Calculated properties

the Si2CGe(11-20) surface (space group #160) (3.4 Å film) was studied in r2SCAN meta-GGA (remark: doubtful: it includes the strain energy of another functional's geometry), where its surface energy γ equals 0.4 J m⁻².
Within GGA-PBEsol, the Ti3S4(0001) surface (space group #176) (8.4 Å film) is found to have a surface energy γ of 1.1 J m⁻².